1. Pt(111)/amorphous HfO2/Pt(111) stack, O atom (bonded to 3 Hf at 2.00 to 2.15 Å; 2.8 Å from the defect's centre; 3.1 Å into the amorphous HfO2 from the electrode's outer plane) at interstitial N (0.9 Å outside the electrode's outer plane) in a stack: r2SCAN ΔSCF (remark: atoms' shifts narrowly missed their lab check; one small model of the interface; the stack has a lower, rebuilt form) EB(O 1s, with defect) − EB(O 1s, same atom without defect) -0.03 eV
2. amorphous In-Ga-Zn oxide (In:Ga:Zn = 2:1:2), O atom (neighbours Zn at 1.95 Å (which has 4 O), Ga at 2.02 Å (4 O), In at 2.18 Å (5 O), Zn at 2.23 Å (4 O); 2.81 Å from the defect) at an O vacancy holding one H (charge +1; as H on metal; the missing O was bonded to 1 Ga and 3 Zn; nearest metals Zn at 2.0 Å, Zn at 2.2 Å, Ga at 2.3 Å, Zn at 2.7 Å and Zn at 3.3 Å): r2SCAN ΔSCF (remark: not checked against measurements; a learned potential made the glass; without the cell's charged background, about 0.2 eV higher per unit of positive charge) O 1s XPS binding energy shift vs. the mean over O atoms in the defect-free film 0.74 eV
3. OH-terminated α-cristobalite SiO2(101) bearing 4.9 single Si–OH groups per square nanometer, O atom (in C8H21HfO4; bonded to H, C and Hf; donating an H bond to O) of reacted Hf(OEt)4 (turned into C8H21HfO4 (with H from the slab, on O)), θ = 0.61 nm⁻²: r2SCAN ΔSCF on r2SCAN+rVV10 geometries (remark: not checked against measurements; other products may be lower) core-level O 1s binding-energy shift (relative to O bonded to C and Hf in gaseous Hf(OEt)4, a mean over 4 such atoms) 2.20 eV, initial-state part of the O 1s shift (relative to O bonded to C and Hf in gaseous Hf(OEt)4, a mean over 4 such atoms) 2.16 eV, final-state (screening) part of the O 1s shift (relative to O bonded to C and Hf in gaseous Hf(OEt)4, a mean over 4 such atoms) 0.04 eV
4. amorphous gallium-zinc oxide (1:5 Ga:Zn), O atom (neighbours Ga at 1.80 Å (which has 4 O), Ga at 1.83 Å (4 O), Zn at 2.14 Å (3 O); 3.13 Å from the defect) at interstitial H (charge -1; as H on metal; nearest metals Zn at 1.6 Å, Zn at 1.8 Å, Zn at 3.1 Å, Zn at 3.2 Å and Ga at 3.3 Å): r2SCAN ΔSCF (remark: not checked against measurements; a learned potential made the glass; usually not the lowest form at this charge; without the cell's charged background, about 0.2 eV higher per unit of positive charge) O 1s XPS binding energy shift vs. the mean over O atoms in the defect-free film 0.09 eV
5. Al2O3-covered Al0.25Ga0.75N(0001), O atom (bonded to 4 Al at 1.83 to 1.98 Å; 2.4 Å from the defect's centre; 2.7 Å into the amorphous Al2O3 from the interface at the Ga face (0001) of Al0.25Ga0.75N) at an O vacancy with added F (charge +1; 0.8 Å into the amorphous Al2O3 from the interface at the Ga face (0001) of Al0.25Ga0.75N) in a stack: HSE06 ΔSCF (remark: atoms' shifts narrowly missed their lab check; one small model of the interface; the glass has partly ordered) O 1s binding energy shift relative to the average inside the defect-free amorphous Al2O3 1.37 eV
6. amorphous indium-gallium oxide (1:2 In:Ga), O atom (neighbours Ga at 1.88 Å (which has 4 O), Ga at 2.01 Å (5 O), In at 2.16 Å (5 O), In at 2.45 Å (5 O); 1.63 Å from the defect) at an O vacancy (charge +2; the missing O was bonded to 2 In and 1 Ga; nearest metals In at 2.1 Å, Ga at 2.2 Å, In at 2.5 Å, In at 2.9 Å and In at 3.1 Å): HSE06 ΔSCF on r2SCAN geometries (remark: not checked against measurements; a learned potential made the glass; includes a lasting rearrangement of the glass; without the cell's charged background, about 0.2 eV higher per unit of positive charge) O 1s XPS binding energy shift vs. the mean over O atoms in the defect-free film 0.53 eV
7. amorphous 1:2:1 indium-gallium-zinc oxide, O atom (neighbours Ga at 1.95 Å (which has 4 O), Ga at 1.95 Å (4 O), In at 2.25 Å (5 O), Zn at 2.32 Å (4 O); 1.58 Å from the defect) at an O vacancy (charge +2; the missing O was bonded to 1 In, 1 Ga and 1 Zn; nearest metals Ga at 1.9 Å, Zn at 2.1 Å, In at 3.0 Å, In at 3.1 Å and In at 3.4 Å): HSE06 ΔSCF on r2SCAN geometries (remark: not checked against measurements; a learned potential made the glass; the structure isn't a minimum in HSE06; includes a lasting rearrangement of the glass; without the cell's charged background, about 0.2 eV higher per unit of positive charge) O 1s XPS binding energy shift vs. the mean over O atoms in the defect-free film 1.10 eV
8. HfO2 on Si(001), O atom (bonded to 3 Hf at 1.95 to 2.78 Å; 2.6 Å from the defect's centre; 7.2 Å into the amorphous HfO2 from the interface) at an O vacancy (charge +2; 5.3 Å into the amorphous HfO2 from the interface) in a stack: r2SCAN ΔSCF on HSE06 geometries (remark: atoms' shifts narrowly missed their lab check; one small model of the interface; includes a wider rearrangement of the stack; atoms move off their sites; the defect has rebonded away from its first site; not converged with the cell's size) O 1s binding energy shift relative to the average inside the defect-free amorphous HfO2 0.02 eV
9. Al2O3/cation-terminated In0.5Ga0.5As(001), O atom (bonded to 3 Al at 1.77 to 1.80 Å; 2.2 Å from the defect's centre; 2.7 Å into the amorphous Al2O3 from the interface) at an O vacancy (charge +2; 1.7 Å into the amorphous Al2O3 from the interface) in a stack: HSE06 ΔSCF (remark: atoms' shifts narrowly missed their lab check; one small model of the interface; the alloy is an ordered stand-in) O 1s binding energy shift relative to the average inside the defect-free amorphous Al2O3 1.34 eV
10. a-HfO2-coated a-InGa3Zn2O8, O atom (bonded to 1 Zn at 1.97 Å and 3 Hf at 2.00 to 2.58 Å; 3.6 Å from the defect's centre; 1.6 Å into the amorphous HfO2 from the interface) at an O vacancy (charge +2; 1.1 Å into the amorphous HfO2 from the interface) in a stack: PBEsol ΔSCF on HSE06 geometries (remark: atoms' shifts narrowly missed their lab check; one small model of the interface; includes a wider rearrangement of the stack) EB(O 1s, with defect) − EB(O 1s, same atom without defect) 0.60 eV, initial-state component of the O 1s CLS vs. the same atom in the defect-free cell 0.60 eV, final-state term of ΔEB(O 1s) relative to the same atom in the defect-free model 0.00 eV
11. amorphous 3:1:1 indium-gallium-zinc oxide, O atom (neighbours Ga at 1.82 Å (which has 4 O), In at 2.08 Å (6 O), In at 2.13 Å (5 O)), quenched structure 6, no defects: HSE06 ΔSCF on r2SCAN geometries (remark: not checked against measurements; a learned potential made the glass) O 1s XPS binding energy shift vs. the mean over O atoms in the defect-free film -0.05 eV
12. Si(001)/SiO2/HfO2 stack, O atom (bonded to 1 Si at 1.61 Å and 2 Hf at 2.15 to 2.32 Å; 3.3 Å from the defect's centre; 0.4 Å into the amorphous HfO2 from the SiO2/HfO2 interface nearest the channel's lower face) at Si on Hf's site (charge 0; 1.9 Å into the amorphous HfO2 from the SiO2/HfO2 interface nearest the channel's lower face) in a stack: HSE06 ΔSCF (remark: atoms' shifts narrowly missed their lab check; one small model of the interface; includes a wider rearrangement of the stack; includes this model's interface dipole) O 1s core-electron binding energy (CEBE) minus its mean inside the amorphous SiO2 on the channel's top face without the defect -0.96 eV
13. amorphous indium-zinc oxide (1:5 In:Zn), O atom (neighbours Zn at 1.93 Å (which has 4 O), Zn at 1.97 Å (4 O), Zn at 1.98 Å (4 O), Zn at 2.04 Å (4 O)), quenched structure 3, no defects: LAK ΔSCF on r2SCAN geometries (remark: not checked against measurements; a learned potential made the glass) O 1s XPS binding energy shift vs. the mean over O atoms in the defect-free film 0.16 eV
14. orthorhombic Hf0.5Zr0.5O2 sandwiched between W(001) electrodes with 6.0 additional O atoms/nm², O atom (bonded to 1 Al at 1.84 Å, 2 Zr at 2.12 to 2.29 Å and 1 W at 2.31 Å; bonded to the added Al; 1.4 Å outside the electrode's outer plane that the polarization points towards) at Al on W's site (0.6 Å outside the electrode's outer plane that the polarization points towards) in a stack: PBEsol ΔSCF on r2SCAN geometries (remark: atoms' shifts narrowly missed their lab check; one small model of the interface; the stack has a lower, rebuilt form) EB(O 1s, with defect) − EB(O 1s, same atom without defect) -0.44 eV, initial-state component of the O 1s CLS vs. the same atom in the defect-free cell -0.59 eV, final-state term of ΔEB(O 1s) relative to the same atom in the defect-free model 0.15 eV
15. bare Ge(100), with buckled dimers (p(2×2)), O atom (in MoO2; bonded to Mo) of the adsorbed product of the step MoO2Cl* → MoO2* + Cl* (earlier: MoO2Cl2 dissociates at its bond to Cl), coverage 0.78 per nm²: r2SCAN ΔSCF on r2SCAN+rVV10 geometries (remark: not checked against measurements; the product may have lower forms; less sure, as electrons probably drifted into a level that the hole pulls down) O 1s core-level shift (CLS) from the line of O bound to Mo in gas-phase MoO2Cl2 -3.55 eV, final-state contribution to the O 1s core-level shift relative to O bonded to Mo in gas-phase MoO2Cl2 -2.44 eV
16. amorphous indium-gallium oxide (1:1 In:Ga), O atom (of a hydroxyl; neighbours Ga at 1.88 Å (which has 4 O), In at 2.12 Å (6 O); H at 0.994 Å; 0.99 Å from the defect) at interstitial H (charge +1; as a hydroxyl; nearest metals Ga at 2.5 Å, In at 2.7 Å, In at 2.7 Å, Ga at 2.8 Å and In at 3.1 Å): LAK ΔSCF on r2SCAN geometries (remark: a learned potential made the glass; without the cell's charged background, about 0.2 eV higher per unit of positive charge) O 1s XPS binding energy shift vs. the mean over O atoms in the defect-free film 1.04 eV
17. a-Al2O3-coated a-InGa3Zn2O8, O atom (bonded to 1 H at 0.97 Å, 1 Zn at 2.01 Å and 1 Sn at 2.02 Å; bonded to the added H and Sn; 1.5 Å into the amorphous InGa3Zn2O8 from the interface) at Sn on Ga's site with added H (charge +2; 0.6 Å into the amorphous InGa3Zn2O8 from the interface) in a stack: r2SCAN ΔSCF on HSE06 geometries (remark: atoms' shifts narrowly missed their lab check; one small model of the interface; includes a wider rearrangement of the stack; an unsure alignment) O 1s binding energy shift relative to the average inside the defect-free amorphous InGa3Zn2O8 1.08 eV
18. amorphous In-Ga oxide (In:Ga = 2:1), O atom (neighbours In at 2.09 Å (which has 6 O), In at 2.19 Å (6 O), In at 2.20 Å (6 O), In at 2.30 Å (5 O); 2.88 Å from the defect) at an O vacancy (charge +2; the missing O was bonded to 4 In; nearest metals In at 1.8 Å, In at 2.3 Å, In at 2.5 Å, In at 2.8 Å and Ga at 3.5 Å): r2SCAN ΔSCF (remark: not checked against measurements; a learned potential made the glass; includes a lasting rearrangement of the glass; without the cell's charged background, about 0.2 eV higher per unit of positive charge) O 1s XPS binding energy shift vs. the mean over O atoms in the defect-free film 0.26 eV
19. amorphous 1:3:6 indium-gallium-zinc oxide, O atom (neighbours Ga at 1.86 Å (which has 4 O), Zn at 1.99 Å (4 O), Zn at 2.02 Å (3 O), Zn at 2.03 Å (5 O); 2.54 Å from the defect) at an O vacancy holding one H (charge +1; as H on metal; the missing O was bonded to 1 In, 1 Ga and 2 Zn; nearest metals Zn at 1.9 Å, Zn at 2.0 Å, Ga at 2.4 Å, In at 2.4 Å and Zn at 2.9 Å): r2SCAN ΔSCF (remark: not checked against measurements; a learned potential made the glass; without the cell's charged background, about 0.2 eV higher per unit of positive charge) O 1s XPS binding energy shift vs. the mean over O atoms in the defect-free film 0.72 eV
20. amorphous SiO2 on amorphous InGaZnO4, O atom (bonded to 1 H at 1.02 Å, 1 Si at 1.67 Å and 1 In at 2.20 Å; bonded to the added H; 1.7 Å into the amorphous SiO2 from the interface) at an O vacancy with added H (charge +1; 1.3 Å into the amorphous SiO2 from the interface) in a stack: PBEsol ΔSCF on HSE06 geometries (remark: atoms' shifts narrowly missed their lab check; one small model of the interface; includes a wider rearrangement of the stack; atoms move off their sites; the passivant doesn't stay bonded at the defect; a lower structure may be missing) EB(O 1s, with defect) − EB(O 1s, same atom without defect) 1.30 eV, initial-state component of the O 1s CLS vs. the same atom in the defect-free cell 0.79 eV, final-state term of ΔEB(O 1s) relative to the same atom in the defect-free model 0.51 eV
21. amorphous In-Ga oxide (In:Ga = 1:5), O atom (neighbours Ga at 1.81 Å (which has 4 O), Ga at 1.85 Å (4 O), In at 2.18 Å (5 O); 3.27 Å from the defect) at an O vacancy holding one H (charge +1; as H on metal; the missing O was bonded to 1 In and 2 Ga; nearest metals Ga at 1.6 Å, In at 2.3 Å, Ga at 2.7 Å, Ga at 2.9 Å and Ga at 3.2 Å): LAK ΔSCF on r2SCAN geometries (remark: not checked against measurements; a learned potential made the glass; includes a lasting rearrangement of the glass; without the cell's charged background, about 0.2 eV higher per unit of positive charge) O 1s XPS binding energy shift vs. the mean over O atoms in the defect-free film -0.30 eV
22. amorphous 3:2:1 indium-gallium-zinc oxide, O atom (neighbours Ga at 1.85 Å (which has 4 O), Zn at 1.95 Å (4 O), In at 2.14 Å (6 O); 2.57 Å from the defect) at interstitial H (charge -1; as H on metal; nearest metals In at 1.8 Å, Ga at 2.0 Å, Zn at 2.0 Å, Ga at 2.8 Å and Ga at 3.1 Å): r2SCAN ΔSCF (remark: not checked against measurements; a learned potential made the glass; usually not the lowest form at this charge; without the cell's charged background, about 0.2 eV higher per unit of positive charge) O 1s XPS binding energy shift vs. the mean over O atoms in the defect-free film -0.36 eV
23. a-Al2O3-coated a-InGaZn4O7, O atom (bonded to 3 Al at 1.77 to 1.94 Å; 4.7 Å from the defect's centre; 3.6 Å into the amorphous Al2O3 from the interface) at an O vacancy with added 2 H (charge +4; 0.1 Å into the amorphous InGaZn4O7 from the interface) in a stack: PBEsol ΔSCF on HSE06 geometries (remark: atoms' shifts narrowly missed their lab check; one small model of the interface; includes a wider rearrangement of the stack; the passivant doesn't stay bonded at the defect) O 1s binding energy shift relative to the average inside the defect-free amorphous Al2O3 0.76 eV, O 1s initial-state shift with respect to the average binding energy in the interior of the amorphous Al2O3 without the defect 0.81 eV, core-hole relaxation contribution to the O 1s chemical shift vs. the defect-free a-Al2O3 interior average -0.05 eV
24. (111) surface of TiN with a full NH overlayer where the next nitrogen layer would lie, O atom (bonded to Ti of the surface) of adsorbed atomic O, θ = 1.08 nm⁻²: RPBE ΔSCF on r2SCAN+rVV10 geometries (remark: not checked against measurements; an idealized termination; a bond of the surface opens) shift in O 1s core ionisation energy (binding energy plus adsorbate-free surface work function) relative to oxygen attached to 2 H in H2O gas -8.47 eV
25. a-Al2O3-coated a-InGaZnO4, O atom (bonded to 3 Al at 1.79 to 1.82 Å; 4.4 Å from the defect's centre; 0.8 Å into the amorphous Al2O3 from the interface) at an O vacancy (charge 0; 5.1 Å into the amorphous Al2O3 from the interface) in a stack: PBEsol ΔSCF on HSE06 geometries (remark: atoms' shifts narrowly missed their lab check; one small model of the interface) O 1s binding energy shift relative to the average inside the defect-free amorphous Al2O3 0.08 eV, O 1s initial-state shift with respect to the average binding energy in the interior of the amorphous Al2O3 without the defect 0.19 eV, core-hole relaxation contribution to the O 1s chemical shift vs. the defect-free a-Al2O3 interior average -0.11 eV
26. low-density amorphous structure of InGaZnO4 at 4.75 grams per cubic centimetre, hydroxyl's O at interstitial H (charge +1): LAK ΔSCF on r2SCAN geometries (remark: a learned potential made the glass; without the cell's charged background, about 0.2 eV higher per unit of positive charge; some sites aren't minima in HSE06; some sites include a lasting rearrangement of the glass) O 1s BE shift vs. the defect-free film's O mean (average of the 4 sites with 1 In, 1 Ga, and 1 Zn nearest neighbors) 1.97 eV
27. a-ZrO2-coated a-Al2O3, O atom (bonded to 1 H at 0.98 Å and 2 Zr at 2.21 to 2.31 Å; bonded to the added H; 5.4 Å into the amorphous ZrO2 from the interface) at interstitial H (charge +1; 5.1 Å into the amorphous ZrO2 from the interface) in a stack: r2SCAN ΔSCF on HSE06 geometries (remark: atoms' shifts narrowly missed their lab check; one small model of the interface; includes a wider rearrangement of the stack) EB(O 1s, with defect) − EB(O 1s, same atom without defect) 1.69 eV
28. amorphous Al2O3 film on a β-Ga2O3(-201) substrate, O atom (bonded to 1 H at 0.96 Å and 3 Ga at 1.95 to 2.22 Å; bonded to the added H; 3.2 Å into the β-Ga2O3 from the interface) at interstitial H (charge +1; 4.0 Å into the β-Ga2O3 from the interface) in a stack: HSE06 ΔSCF (remark: atoms' shifts narrowly missed their lab check; one small model of the interface; the glass has partly ordered) EB(O 1s, with defect) − EB(O 1s, same atom without defect) 2.64 eV
29. amorphous 1:3:2 indium-gallium-zinc oxide, O atom (of a hydroxyl; neighbours Zn at 2.00 Å (which has 4 O), Ga at 2.14 Å (5 O), In at 2.46 Å (6 O); H at 0.970 Å; 0.97 Å from the defect) at interstitial H (charge -1; as a hydroxyl; nearest metals Zn at 2.7 Å, Ga at 2.7 Å, Ga at 2.9 Å, In at 2.9 Å and Ga at 3.2 Å): LAK ΔSCF on r2SCAN geometries (remark: a learned potential made the glass; metals trap two of the electrons, and in HSE06 such forms are almost never as stable as charge +1; without the cell's charged background, about 0.2 eV higher per unit of positive charge) O 1s XPS binding energy shift vs. the mean over O atoms in the defect-free film 1.00 eV
30. m-HfO2(001) on a-SiO2, O atom (bonded to 3 Hf at 2.02 to 2.09 Å; 2.5 Å from the defect's centre; 3.3 Å into the monoclinic HfO2 from the interface) at an O vacancy (charge -1; spin moment 1 μB; 2.5 Å into the monoclinic HfO2 from the interface) in a stack: r2SCAN ΔSCF on HSE06 geometries (remark: atoms' shifts narrowly missed their lab check; one small model of the interface; the mean of any spin-split line) ΔBE of O 1s (reference: mean line inside monoclinic HfO2, defect absent) -0.57 eV
31. Al2O3/Si(001), O atom (bonded to 1 H at 0.99 Å and 2 Al at 1.78 to 1.79 Å; bonded to the added H; 2.1 Å into the amorphous Al2O3 from the interface) at interstitial H (charge +1; 1.5 Å into the amorphous Al2O3 from the interface) in a stack: HSE06 ΔSCF (remark: atoms' shifts narrowly missed their lab check; one small model of the interface) O 1s binding energy shift relative to the average inside the defect-free amorphous Al2O3 2.48 eV
32. hexagonal La2O3, hafnium–hydrogen complex (Hf_La–H_i), charge 0, on the O site with 4 La at 2.37 to 2.45 Å, atom: O with 4 La at 2.31 to 2.59 Å and 3 O at 2.86 to 2.87 Å, part of the defect: PBEsol ΔSCF on r2SCAN geometries (remark: such values missed their lab check) O 1s core-level binding energy shift relative to the average over O sites in the perfect crystal -0.16 eV